First-principles data

* CoCp2 adsorbed on Si(111), with one Cl on each top Si atom, coverage 0.87 per nm², intact: r²SCAN+rVV10 (remark: the gap nearly closes, so it's sensitive to the cell and method) minimum nonbonded H(ads)···Cl(surf) distance 2.81 Å, maximum change in Co–C bond length upon adsorption -0.068 Å, largest C-C bond length change upon adsorption 0.025 Å
* SiH(NMe2)3 adsorbed on Si0.5Ge0.5(100)-(2×1), with one Cl on each dimer atom, undissociated, 0.82 molecules/nm²: r²SCAN+rVV10 (remark: the gap nearly closes, so it's sensitive to the cell and method; one random arrangement of the alloy) minimum nonbonded H(ads)···Cl(surf) distance 2.78 Å